Computed values

MnAu2(CN)8·8H2O (space group P-1) / DFT-HSE06 / theoretical E_gap 3.57 eV